Relaxed structures from a DFT study of interstitial H in amorphous In-Sn-Zn oxide (In:Sn:Zn = 3:1:2)

They can include metastable forms and reference structures, such as a clean host or a free molecule. Learned potentials proposed many of the starting structures, and made any amorphous part.

A periodic cell (HIn30O85Sn10Zn20, charge +1), relaxed in r2SCAN:
146
Lattice="12.2777 0 0 0 12.2777 0 0 0 12.2777" pbc="T T T"
In 11.845 10.227 0.026
Zn 2.506 6.048 0.242
O 4.447 6.418 0.194
Zn 5.721 7.903 0.238
O 10.649 2.61 0.264
O 8.863 4.563 0.44
O 7.832 1.497 0.519
Zn 5.447 4.814 0.466
O 4.424 9.431 0.536
O 2.308 4.208 0.578
O 1.733 10.611 0.675
O 11.223 12.12 0.799
O 4.776 3.12 1.075
O 1.667 7.523 1.218
O 9.725 7.031 1.338
Zn 7.531 11.994 1.269
Sn 11.858 7.096 1.441
O 11.906 5.01 1.478
O 6.946 8.657 1.466
O 2.524 1.15 1.633
In 9.014 8.958 1.617
In 9.117 2.573 1.804
O 11.597 9.114 1.844
In 0.297 1.514 2.111
O 6.394 5.116 2.162
In 8.457 5.715 2.278
O 8.785 10.921 2.303
In 2.922 3.464 2.417
Zn 4.186 0.558 2.502
O 5.998 12.007 2.473
In 5.473 9.85 2.57
Zn 10.546 11.739 2.643
Zn 5.931 3.144 2.661
In 1.869 10.546 2.734
Zn 2.695 7.449 2.913
O 10.521 1.446 3.081
O 0.523 12.01 3.149
O 9.637 4.167 3.189
O 3.321 5.496 3.169
O 7.518 2.361 3.297
O 4.524 8.056 3.337
O 0.992 3.071 3.373
Zn 5.348 6.21 3.37
O 11.928 6.775 3.45
O 3.7 11.144 3.455
O 4.311 2.351 3.56
In 11.662 4.652 3.576
O 9.383 8.446 3.757
O 1.559 8.876 3.938
Zn 6.764 0.642 4.146
In 11.506 8.758 4.086
O 7.765 5.908 4.292
O 6.569 9.7 4.418
O 10.795 10.765 4.411
Zn 7.892 3.92 4.616
In 8.609 10.306 4.575
Zn 0.013 11.859 5.001
O 8.328 12.261 5.024
Zn 3.143 5.756 5.087
In 9.837 1.36 5.18
O 5.074 6.417 5.434
In 8.73 7.289 5.45
O 6.025 3.922 5.498
O 12.224 4.513 5.545
In 5.339 8.47 5.479
In 3.63 11.753 5.508
O 5.457 0.617 5.627
In 4.462 2.564 5.687
In 1.138 2.817 5.686
O 11.861 1.256 5.907
O 2.658 1.351 5.917
O 1.512 11.009 5.887
O 8.568 2.761 5.961
O 2.96 4.103 6.047
O 3.727 9.648 5.99
O 1.984 6.873 6.12
O 12.101 8.662 6.137
Sn 1.82 8.881 6.059
O 8.834 9.208 6.392
Zn 0.036 6.266 6.475
O 10.384 6.731 6.566
H 1.45 11.442 6.835
Sn 6.111 5.362 6.865
O 7.594 6.658 7.237
O 9.649 0.826 7.471
O 5.378 8.418 7.632
In 10.526 9.009 7.602
Zn 5.706 0.478 7.678
O 3.992 11.784 7.688
O 10.021 4.019 7.821
O 4.556 2.227 7.892
In 11.616 0.501 7.996
Sn 8.549 2.601 7.962
O 1.312 2.971 7.959
In 2.501 4.84 7.993
O 2.173 9.141 8.069
O 1.301 12.111 8.124
O 7.011 4.019 8.211
Zn 8.624 11.599 8.176
In 2.708 1.298 8.258
O 4.604 5.463 8.251
Sn 4.097 9.865 8.337
O 0.628 5.707 8.401
In 9.55 6.05 8.351
O 11.355 10.714 8.416
O 7.357 0.81 8.584
In 11.792 3.853 8.887
In 7.024 8.473 8.969
O 8.625 9.879 9.016
O 10.922 7.626 9.129
O 5.817 10.482 9.245
In 0.983 10.389 9.339
In 5.301 3.404 9.421
O 11.564 1.846 9.591
O 8.497 2.775 10.034
O 3.264 4.201 10.003
O 8.325 6.892 9.966
Zn 0.461 7.047 10
O 10.147 4.933 10.239
O 3.184 10.271 10.247
In 4.452 6.337 10.257
O 2.724 1.49 10.497
O 5.642 8.036 10.526
O 9.534 0.131 10.62
O 5.824 1.772 10.617
In 8.084 4.788 10.735
O 2.453 6.995 10.696
Sn 7.703 1.09 10.791
O 0.315 4.212 10.822
Zn 8.817 10.561 10.838
O 6.014 4.821 10.853
Zn 9.995 7.676 10.875
O 0.59 9.001 10.889
O 0.474 11.803 10.931
Sn 1.945 3.209 11.209
In 5.188 10.664 11.215
Sn 11.235 1.022 11.382
O 7.166 11.442 11.598
O 11.574 6.679 11.731
In 2.559 8.863 11.818
O 9.862 9.373 11.897
Sn 10.948 4.608 12.045
Sn 2.191 0.165 12.052
Zn 4.959 1.635 12.267
O 0.774 1.761 12.252
O 4.191 12.184 12.273

A periodic cell (HIn30O85Sn10Zn20, charge +1), relaxed in HSE06:
146
Lattice="12.2777 0 0 0 12.2777 0 0 0 12.2777" pbc="T T T"
O 0.761 1.76 -0.001
In 11.84 10.22 0.026
O 10.636 2.614 0.247
Zn 2.521 6.053 0.248
O 4.463 6.403 0.189
Zn 5.71 7.919 0.216
O 8.872 4.584 0.422
O 7.865 1.494 0.531
Zn 5.471 4.803 0.465
O 4.414 9.439 0.506
O 2.321 4.204 0.581
O 1.73 10.614 0.68
O 11.222 12.107 0.79
O 4.78 3.116 1.082
O 1.658 7.518 1.209
Zn 7.52 11.989 1.268
O 9.718 7.03 1.367
Sn 11.849 7.095 1.427
O 6.934 8.693 1.444
O 11.908 5.019 1.457
O 2.525 1.141 1.627
In 9.001 8.946 1.619
In 9.138 2.555 1.815
O 11.59 9.098 1.823
In 0.313 1.507 2.129
O 6.404 5.131 2.173
In 8.479 5.684 2.288
O 8.777 10.903 2.293
In 2.925 3.483 2.423
Zn 4.18 0.573 2.531
O 5.989 12 2.476
In 5.488 9.849 2.578
Zn 10.527 11.736 2.629
Zn 5.933 3.153 2.667
In 1.886 10.57 2.729
Zn 2.663 7.462 2.923
O 10.531 1.434 3.086
O 9.68 4.147 3.149
O 3.308 5.506 3.19
O 0.542 12.017 3.152
O 7.522 2.37 3.298
Zn 5.304 6.223 3.34
O 4.51 8.075 3.328
O 1.004 3.071 3.359
O 11.935 6.777 3.428
O 3.697 11.161 3.475
O 4.301 2.376 3.568
In 11.683 4.656 3.551
O 9.386 8.443 3.764
O 1.549 8.912 3.923
In 11.506 8.757 4.061
Zn 6.772 0.639 4.155
O 7.843 5.873 4.304
O 6.579 9.678 4.42
O 10.796 10.759 4.38
Zn 7.885 3.903 4.64
In 8.618 10.287 4.581
Zn 0.005 11.846 4.992
O 8.346 12.245 5.005
Zn 3.162 5.757 5.127
In 9.839 1.346 5.189
O 5.092 6.43 5.435
O 6.008 3.926 5.518
O 12.229 4.488 5.513
In 8.762 7.272 5.455
In 5.325 8.48 5.476
In 3.627 11.759 5.521
O 5.443 0.633 5.627
In 4.449 2.571 5.695
In 1.129 2.805 5.697
O 11.85 1.239 5.914
O 2.658 1.359 5.922
O 1.514 11.025 5.894
O 8.585 2.745 5.973
Sn 1.808 8.902 6.045
O 3.714 9.65 5.975
O 2.948 4.103 6.075
O 1.953 6.909 6.063
O 12.095 8.714 6.106
O 8.868 9.188 6.39
Zn 0.058 6.226 6.468
O 10.412 6.724 6.572
H 1.448 11.443 6.831
Sn 6.11 5.365 6.87
O 7.601 6.639 7.218
O 9.652 0.833 7.493
O 5.386 8.456 7.617
In 10.557 9.007 7.585
Zn 5.698 0.502 7.676
O 3.995 11.778 7.688
O 10.021 4.015 7.843
O 4.53 2.232 7.91
In 11.614 0.495 8.009
Sn 8.551 2.601 7.968
O 1.297 2.946 7.964
In 2.51 4.776 8.034
O 2.169 9.163 8.048
O 1.295 12.117 8.139
O 7.003 4.002 8.19
Zn 8.62 11.614 8.209
In 2.699 1.291 8.27
O 4.606 5.454 8.255
In 9.567 6.051 8.345
Sn 4.087 9.867 8.338
O 0.653 5.67 8.4
O 11.362 10.71 8.416
O 7.352 0.828 8.587
In 11.786 3.837 8.905
In 7.015 8.482 8.97
O 8.594 9.887 9.031
O 10.937 7.629 9.111
In 0.987 10.395 9.343
O 5.786 10.464 9.271
In 5.325 3.403 9.416
O 11.559 1.832 9.604
O 8.341 6.882 9.936
O 8.48 2.786 10.028
O 3.266 4.182 10.018
Zn 0.467 7.037 10
O 10.159 4.93 10.24
O 3.171 10.252 10.231
In 4.457 6.32 10.263
O 2.694 1.498 10.517
O 5.662 7.987 10.504
O 9.525 0.146 10.637
O 5.84 1.794 10.627
In 8.098 4.801 10.729
O 2.467 6.999 10.699
Sn 7.709 1.111 10.811
O 0.311 4.195 10.83
O 6.033 4.813 10.846
Zn 10.002 7.69 10.852
O 0.591 9.015 10.89
Zn 8.799 10.572 10.854
O 0.476 11.806 10.943
Sn 1.935 3.207 11.228
In 5.165 10.691 11.216
Sn 11.232 1.022 11.395
O 7.144 11.473 11.591
O 11.559 6.679 11.73
In 2.55 8.867 11.81
O 9.852 9.373 11.898
Sn 10.939 4.606 12.045
Sn 2.166 0.168 12.065
Zn 4.912 1.649 12.238
O 4.158 12.195 12.24

A periodic cell (HIn30O85Sn10Zn20, charge +1), relaxed in r2SCAN:
146
Lattice="12.2777 0 0 0 12.2777 0 0 0 12.2777" pbc="T T T"
Zn 4.977 1.628 0.014
In 11.848 10.225 0.038
Zn 2.507 6.043 0.236
O 4.447 6.427 0.198
O 10.656 2.604 0.263
Zn 5.724 7.907 0.265
O 8.867 4.557 0.442
O 7.831 1.496 0.52
Zn 5.449 4.82 0.469
O 4.427 9.436 0.545
O 2.304 4.205 0.583
O 1.731 10.614 0.694
O 11.225 12.117 0.787
O 4.776 3.127 1.079
O 1.665 7.511 1.217
O 9.719 7.032 1.33
Zn 7.536 11.991 1.271
Sn 11.856 7.093 1.444
O 11.902 5.005 1.483
O 6.95 8.671 1.48
O 2.531 1.141 1.634
In 9.02 8.964 1.619
In 9.113 2.575 1.805
O 11.582 9.11 1.846
In 0.3 1.526 2.111
O 6.393 5.125 2.165
In 8.457 5.72 2.281
O 8.8 10.93 2.304
In 2.922 3.481 2.428
Zn 4.19 0.565 2.519
O 6.002 12.014 2.474
In 5.468 9.858 2.585
Zn 5.931 3.154 2.666
Zn 10.565 11.744 2.65
In 1.866 10.574 2.765
Zn 2.692 7.455 2.918
O 10.517 1.455 3.078
O 0.492 12.023 3.148
O 9.634 4.17 3.192
O 3.322 5.502 3.182
O 7.512 2.363 3.3
O 4.523 8.061 3.349
O 0.992 3.076 3.38
Zn 5.348 6.218 3.379
O 11.916 6.777 3.452
O 3.71 11.15 3.464
O 4.307 2.362 3.566
In 11.656 4.657 3.586
O 9.386 8.45 3.759
O 1.558 8.868 3.913
In 11.507 8.766 4.086
Zn 6.749 0.645 4.156
O 7.767 5.914 4.296
O 6.578 9.692 4.424
O 10.793 10.779 4.427
Zn 7.896 3.924 4.619
In 8.612 10.312 4.573
Zn 0.043 11.835 5.034
O 8.309 12.262 5.038
Zn 3.132 5.785 5.101
In 9.834 1.348 5.173
O 5.075 6.421 5.443
O 6.033 3.927 5.511
In 8.734 7.296 5.451
In 5.348 8.472 5.496
In 3.58 11.763 5.526
O 5.428 0.619 5.629
O 12.228 4.531 5.554
In 4.458 2.583 5.69
In 1.126 2.831 5.702
O 1.549 11.007 5.848
O 11.852 1.249 5.931
O 2.649 1.385 5.949
O 8.577 2.762 5.958
Sn 1.812 8.949 6.045
O 3.764 9.664 6.039
O 2.957 4.129 6.059
O 1.983 6.929 6.109
O 12.09 8.671 6.136
O 8.833 9.219 6.396
Zn 0.053 6.3 6.471
O 10.388 6.735 6.569
Sn 6.114 5.371 6.872
O 7.602 6.664 7.238
H 1.452 11.657 7.162
O 9.61 0.809 7.467
In 10.527 9.013 7.602
Zn 5.688 0.49 7.671
O 5.378 8.392 7.657
O 3.963 11.817 7.726
O 10.027 4.013 7.824
O 4.577 2.26 7.892
In 11.561 0.484 7.999
Sn 8.542 2.606 7.957
O 1.32 2.979 7.976
In 2.51 4.852 8.011
O 2.167 9.152 8.071
Zn 8.55 11.589 8.146
O 1.305 12.114 8.091
O 7.023 4.037 8.221
In 2.731 1.344 8.272
O 4.613 5.472 8.268
Sn 4.097 9.87 8.322
O 0.634 5.712 8.403
In 9.559 6.049 8.35
O 11.387 10.706 8.428
O 7.333 0.82 8.586
In 11.796 3.853 8.888
In 7.033 8.471 8.972
O 8.625 9.886 9.01
O 10.93 7.634 9.132
O 5.818 10.492 9.225
In 5.312 3.422 9.435
In 0.988 10.344 9.365
O 11.589 1.828 9.581
O 8.504 2.773 10.031
O 3.268 4.195 10.013
O 8.335 6.893 9.964
Zn 0.464 7.037 10.008
O 10.154 4.931 10.24
In 4.469 6.368 10.261
O 3.182 10.257 10.253
O 2.707 1.479 10.48
O 9.539 0.139 10.616
O 5.83 1.799 10.637
O 5.663 8.064 10.552
In 8.092 4.787 10.735
O 2.462 6.999 10.694
Sn 7.702 1.092 10.791
O 0.316 4.199 10.823
Zn 8.828 10.57 10.831
O 6.023 4.845 10.86
Zn 10 7.677 10.879
O 0.591 8.983 10.922
O 0.496 11.795 10.912
Sn 1.95 3.203 11.213
In 5.196 10.647 11.205
Sn 11.241 1.018 11.379
O 7.169 11.443 11.591
O 11.575 6.67 11.733
In 2.564 8.86 11.845
O 9.864 9.377 11.894
Sn 10.951 4.604 12.049
Sn 2.201 0.154 12.054
O 0.782 1.75 12.252
O 4.201 12.182 12.251

A periodic cell (HIn30O85Sn10Zn20, charge +1), relaxed in HSE06:
146
Lattice="12.2777 0 0 0 12.2777 0 0 0 12.2777" pbc="T T T"
In 11.841 10.216 0.037
O 10.642 2.608 0.244
Zn 2.524 6.047 0.241
O 4.466 6.412 0.195
Zn 5.714 7.927 0.246
O 8.875 4.577 0.423
O 7.866 1.491 0.533
Zn 5.472 4.809 0.47
O 4.415 9.447 0.515
O 2.32 4.198 0.582
O 1.727 10.616 0.695
O 11.221 12.101 0.772
O 4.782 3.122 1.092
O 1.656 7.506 1.207
Zn 7.527 11.984 1.271
O 9.714 7.03 1.36
Sn 11.848 7.091 1.43
O 11.906 5.014 1.462
O 6.939 8.71 1.462
O 2.531 1.128 1.629
In 9.008 8.952 1.623
In 9.136 2.555 1.816
O 11.576 9.093 1.826
In 0.321 1.52 2.129
O 6.403 5.14 2.178
In 8.479 5.688 2.29
O 8.796 10.912 2.295
In 2.927 3.503 2.434
O 5.992 12.01 2.476
Zn 4.181 0.581 2.553
In 5.482 9.861 2.595
Zn 10.554 11.739 2.639
Zn 5.934 3.163 2.677
In 1.881 10.596 2.757
Zn 2.662 7.469 2.927
O 10.529 1.441 3.083
O 0.504 12.025 3.144
O 9.678 4.148 3.152
O 3.309 5.514 3.202
O 7.519 2.372 3.304
O 4.511 8.082 3.342
O 1.005 3.079 3.366
Zn 5.306 6.232 3.352
O 11.924 6.777 3.429
O 3.706 11.164 3.483
O 4.295 2.387 3.576
In 11.678 4.66 3.56
O 9.39 8.447 3.767
O 1.548 8.904 3.898
In 11.509 8.764 4.062
Zn 6.755 0.641 4.167
O 7.846 5.877 4.306
O 6.586 9.679 4.428
O 10.796 10.769 4.401
Zn 7.891 3.907 4.642
In 8.623 10.293 4.58
Zn 0.04 11.823 5.025
O 8.33 12.246 5.015
Zn 3.153 5.789 5.141
In 9.837 1.335 5.18
O 5.097 6.434 5.443
O 6.016 3.93 5.53
O 12.236 4.511 5.522
In 8.767 7.277 5.456
In 5.338 8.483 5.494
In 3.573 11.768 5.541
O 5.412 0.634 5.631
In 4.446 2.59 5.7
In 1.119 2.824 5.714
O 11.841 1.234 5.939
O 1.554 11.02 5.852
O 2.647 1.396 5.956
O 8.595 2.746 5.971
Sn 1.8 8.972 6.032
O 3.755 9.667 6.034
O 2.949 4.131 6.09
O 1.96 6.967 6.057
O 12.086 8.711 6.106
O 8.865 9.196 6.394
Zn 0.078 6.269 6.464
O 10.415 6.724 6.574
Sn 6.114 5.374 6.878
O 7.61 6.641 7.219
H 1.447 11.668 7.172
O 9.61 0.814 7.488
O 5.389 8.427 7.643
In 10.557 9.01 7.583
Zn 5.677 0.511 7.673
O 3.96 11.814 7.727
O 10.025 4.007 7.844
O 4.551 2.265 7.91
In 11.556 0.48 8.009
Sn 8.543 2.604 7.964
O 1.305 2.957 7.981
In 2.518 4.796 8.05
O 2.161 9.174 8.053
O 1.298 12.119 8.093
O 7.014 4.019 8.202
Zn 8.547 11.606 8.185
In 2.722 1.338 8.283
O 4.616 5.467 8.274
In 9.574 6.05 8.343
Sn 4.085 9.871 8.318
O 0.656 5.679 8.405
O 11.396 10.703 8.422
O 7.327 0.839 8.591
In 11.789 3.838 8.904
In 7.023 8.481 8.975
O 8.594 9.895 9.028
O 10.941 7.638 9.114
O 5.784 10.479 9.245
In 5.332 3.422 9.431
In 0.991 10.349 9.368
O 11.582 1.813 9.591
O 8.346 6.881 9.935
O 8.489 2.783 10.026
O 3.269 4.174 10.025
Zn 0.468 7.027 10.007
O 10.164 4.928 10.239
O 3.167 10.24 10.235
In 4.478 6.354 10.27
O 2.671 1.486 10.492
O 5.681 8.022 10.533
O 9.529 0.153 10.63
O 5.846 1.821 10.649
In 8.105 4.799 10.728
O 2.479 7.001 10.698
Sn 7.708 1.113 10.812
O 0.31 4.182 10.831
O 6.04 4.836 10.854
Zn 10.004 7.689 10.856
O 0.59 8.994 10.92
Zn 8.809 10.581 10.851
O 0.497 11.797 10.918
Sn 1.939 3.2 11.228
In 5.17 10.675 11.202
Sn 11.237 1.017 11.39
O 7.145 11.473 11.584
O 11.559 6.669 11.731
In 2.556 8.864 11.834
O 9.853 9.374 11.895
Sn 10.941 4.602 12.047
Sn 2.175 0.155 12.064
O 4.165 12.197 12.211
Zn 4.935 1.641 12.267
O 0.769 1.747 12.274

A periodic cell (HIn30O85Sn10Zn20, charge +1), relaxed in r2SCAN:
146
Lattice="12.2777 0 0 0 12.2777 0 0 0 12.2777" pbc="T T T"
O 0.764 1.702 0.061
Zn 2.476 6 0.089
O 4.434 6.422 0.082
In 11.845 10.235 0.114
O 4.238 12.056 0.123
O 10.644 2.607 0.255
O 8.873 4.562 0.393
Zn 5.422 4.796 0.362
O 7.904 1.426 0.489
O 2.292 4.206 0.63
O 4.19 9.299 0.683
O 1.68 10.59 0.817
O 11.047 12.077 0.758
O 4.767 3.091 0.961
Zn 5.409 7.757 1.016
O 1.632 7.418 1.173
O 9.664 7.054 1.344
Zn 7.54 11.964 1.275
O 6.852 9.016 1.354
O 11.859 4.996 1.505
Sn 11.841 7.076 1.457
O 2.553 1.135 1.71
In 8.945 8.975 1.651
In 9.137 2.544 1.795
O 11.586 9.079 1.883
O 6.377 5.131 2.087
In 0.343 1.548 2.183
In 8.439 5.674 2.231
O 8.816 10.942 2.357
Zn 4.245 0.534 2.502
Zn 5.949 3.11 2.503
In 2.977 3.505 2.455
O 6.068 12.014 2.542
Zn 10.585 11.75 2.687
Zn 2.81 7.356 2.797
In 5.494 9.904 2.834
In 1.89 10.53 2.95
O 4.717 7.878 2.952
O 10.545 1.487 3.091
O 0.415 11.969 3.069
O 9.601 4.178 3.207
O 7.511 2.392 3.257
O 3.374 5.467 3.271
O 1.03 3.111 3.41
O 4.378 2.361 3.536
O 11.831 6.758 3.466
O 3.793 11.121 3.513
In 11.637 4.652 3.609
Zn 5.533 6.167 3.608
O 9.355 8.472 3.775
O 1.68 8.653 3.87
In 11.488 8.745 4.074
Zn 6.797 0.695 4.164
O 7.661 5.954 4.27
O 10.826 10.747 4.499
Zn 7.844 3.93 4.583
O 6.652 9.571 4.557
In 8.651 10.354 4.635
O 8.369 0.041 5.027
Zn 0.078 11.854 5.035
In 9.867 1.423 5.194
Zn 3.131 5.838 5.152
O 5.966 4.041 5.433
In 8.683 7.321 5.431
O 1.659 10.875 5.364
O 5.006 6.627 5.548
O 5.468 0.619 5.626
O 0 4.578 5.554
In 3.615 11.73 5.612
In 4.478 2.579 5.674
In 1.201 2.867 5.683
O 11.928 1.307 5.807
O 8.535 2.803 5.944
O 2.704 1.366 5.952
Sn 1.847 8.927 5.989
O 2.981 4.139 6.089
In 5.7 8.577 6.07
O 12.12 8.561 6.106
O 3.834 9.567 6.143
O 2.073 6.93 6.322
O 8.857 9.201 6.428
Zn 0.078 6.324 6.474
O 10.308 6.706 6.549
Sn 6.033 5.409 6.867
O 7.163 7.088 7.123
O 9.78 1.002 7.477
Zn 5.84 0.497 7.595
In 10.577 9.07 7.556
O 10.129 4.01 7.799
O 4.104 11.825 7.827
In 11.799 0.709 7.9
O 4.653 2.256 7.882
Sn 8.593 2.673 7.947
O 1.291 2.907 7.948
H 3.415 7.425 7.897
O 5.95 9.73 7.853
O 1.963 9.367 8.013
In 2.488 4.779 8.073
O 7.122 4.186 8.165
In 2.828 1.303 8.321
O 4.61 5.317 8.302
O 11.245 10.908 8.269
O 1.361 12.212 8.271
O 0.6 5.685 8.423
In 9.827 6.036 8.414
O 4.181 7.808 8.36
Sn 3.946 9.868 8.35
Zn 9.032 11.727 8.416
O 7.443 0.79 8.597
In 7.274 8.496 8.941
In 11.847 3.813 8.953
O 11.031 7.723 9.114
O 8.761 9.937 9.12
In 0.794 10.502 9.31
In 5.296 3.531 9.412
O 11.606 1.841 9.661
O 8.445 6.878 9.837
O 8.496 2.819 10.009
O 3.187 4.049 10
Zn 0.519 7.084 9.991
O 10.199 4.911 10.232
In 4.611 6.729 10.219
O 3.471 10.198 10.299
O 9.507 0.139 10.546
O 5.877 8.447 10.529
O 5.859 1.929 10.617
O 2.842 1.422 10.694
In 8.105 4.819 10.683
O 2.46 7.019 10.654
Sn 7.677 1.125 10.754
O 6.046 5.018 10.773
O 0.351 4.195 10.889
Zn 10.06 7.744 10.869
O 0.577 9.069 10.874
Zn 8.802 10.582 10.961
O 0.483 11.785 11.013
Sn 1.947 3.131 11.302
Sn 11.222 0.992 11.411
In 5.281 10.332 11.524
O 7.083 11.442 11.49
O 11.559 6.683 11.733
In 2.465 8.861 11.857
O 9.862 9.367 11.951
Zn 4.787 1.57 12.101
Sn 10.957 4.593 12.054
Sn 2.215 0.088 12.189

A periodic cell (HIn30O85Sn10Zn20, charge +1), relaxed in HSE06:
146
Lattice="12.2777 0 0 0 12.2777 0 0 0 12.2777" pbc="T T T"
O 0.751 1.704 0.087
Zn 2.496 6.006 0.098
O 4.453 6.417 0.072
In 11.845 10.232 0.115
O 4.217 12.055 0.087
O 10.621 2.611 0.238
O 8.88 4.592 0.373
Zn 5.441 4.791 0.356
O 7.919 1.424 0.498
O 2.303 4.203 0.633
O 4.187 9.3 0.633
O 11.044 12.062 0.745
O 1.681 10.591 0.819
O 4.772 3.088 0.962
Zn 5.397 7.779 1.011
O 1.626 7.415 1.166
Zn 7.528 11.958 1.274
O 9.663 7.056 1.376
Sn 11.837 7.074 1.445
O 6.855 9.015 1.385
O 11.858 5.002 1.488
O 2.554 1.116 1.706
In 8.943 8.968 1.654
In 9.153 2.526 1.807
O 11.585 9.065 1.866
O 6.391 5.142 2.092
In 0.37 1.541 2.203
In 8.452 5.658 2.237
O 8.813 10.928 2.351
Zn 4.244 0.541 2.519
Zn 5.949 3.115 2.503
In 2.982 3.531 2.462
O 6.066 12.014 2.553
Zn 10.578 11.75 2.677
Zn 2.794 7.372 2.801
O 4.708 7.901 2.946
In 5.52 9.908 2.857
In 1.907 10.546 2.942
O 10.558 1.481 3.097
O 0.432 11.968 3.066
O 9.628 4.167 3.174
O 7.516 2.402 3.258
O 3.368 5.481 3.283
O 1.044 3.109 3.404
O 11.844 6.757 3.446
O 4.364 2.383 3.539
O 3.802 11.118 3.521
In 11.648 4.656 3.585
Zn 5.517 6.178 3.594
O 9.36 8.469 3.787
O 1.673 8.687 3.86
In 11.489 8.741 4.052
Zn 6.808 0.695 4.175
O 7.703 5.939 4.281
O 10.83 10.741 4.471
Zn 7.84 3.921 4.6
O 6.66 9.572 4.577
In 8.667 10.339 4.64
O 8.39 0.027 5.013
Zn 0.078 11.842 5.025
In 9.872 1.411 5.203
Zn 3.138 5.834 5.179
In 8.707 7.309 5.44
O 1.675 10.888 5.371
O 5.956 4.037 5.458
O 12.273 4.554 5.524
O 5.015 6.62 5.546
O 5.455 0.638 5.627
In 3.618 11.732 5.616
In 4.464 2.586 5.676
In 1.188 2.857 5.693
O 11.918 1.286 5.827
O 2.701 1.372 5.95
O 8.565 2.801 5.952
Sn 1.836 8.944 5.976
O 2.964 4.135 6.109
In 5.691 8.567 6.062
O 12.114 8.602 6.076
O 3.829 9.558 6.136
O 2.042 6.957 6.285
O 8.889 9.186 6.429
Zn 0.094 6.293 6.465
O 10.328 6.696 6.556
Sn 6.031 5.408 6.874
O 7.157 7.08 7.11
O 9.77 1 7.494
In 10.608 9.07 7.541
Zn 5.819 0.523 7.604
O 10.131 4.007 7.826
O 5.932 9.691 7.843
O 4.096 11.813 7.813
In 11.777 0.688 7.919
O 4.622 2.26 7.898
O 1.281 2.894 7.95
H 3.377 7.424 7.919
Sn 8.596 2.677 7.952
O 1.957 9.389 7.995
O 7.11 4.168 8.146
In 2.495 4.732 8.101
In 2.814 1.295 8.307
O 4.611 5.31 8.303
Sn 3.939 9.856 8.328
O 11.261 10.89 8.283
O 1.346 12.227 8.297
O 0.619 5.654 8.425
In 9.861 6.037 8.419
O 4.145 7.799 8.373
Zn 8.987 11.737 8.423
O 7.43 0.815 8.603
In 7.277 8.492 8.931
In 11.848 3.794 8.966
O 11.047 7.729 9.101
O 8.728 9.951 9.126
In 0.807 10.509 9.318
In 5.305 3.535 9.41
O 11.598 1.827 9.671
O 8.459 6.875 9.806
O 8.482 2.832 10.002
O 3.182 4.031 10.014
Zn 0.528 7.073 9.992
O 10.207 4.917 10.235
In 4.617 6.746 10.225
O 3.481 10.184 10.265
O 5.887 8.448 10.512
O 9.495 0.157 10.564
O 5.873 1.95 10.624
O 2.821 1.433 10.723
In 8.116 4.831 10.675
O 2.467 7.026 10.663
Sn 7.682 1.144 10.769
O 6.062 5.024 10.76
O 0.34 4.171 10.898
Zn 10.071 7.759 10.855
O 0.583 9.086 10.876
Zn 8.793 10.593 10.965
O 0.493 11.791 11.027
Sn 1.937 3.131 11.321
Sn 11.223 0.994 11.424
In 5.262 10.348 11.491
O 7.062 11.457 11.486
O 11.549 6.683 11.735
In 2.459 8.864 11.848
O 9.856 9.37 11.95
Zn 4.753 1.578 12.07
Sn 10.945 4.591 12.054
Sn 2.202 0.089 12.2
